Computed values

When titanite-type CaSi$_2$O$_5$ [C2/c] is calculated with B3LYP, Reuss's bound, as under hydrostatic pressure, the bulk modulus B$_0$ is 167 GPa. As measured, it has a bulk modulus of 178.2 GPa (titanite A2/a, isothermal, A2/a phase stable above about 0.2 GPa, K' fixed at 4, high-pressure X-ray diffraction).